First-principles data

compound, system, method, remark, ¹⁷O NMR quadrupolar coupling parameter C_Q [MHz]
InGaZnO4 (amorphous), "O atom (bonded to 2 In, 1 Ga and 1 Zn; 3.16 Å from the defect) at an O vacancy (charge 0; the missing O was bonded to 3 In and 1 Ga; nearest metals In at 1.9 Å, In at 2.0 Å, In at 2.5 Å, Ga at 2.5 Å and Ga at 2.9 Å)", LAK on r2SCAN geometries, such values missed their lab check; a learned potential made the glass, 2.70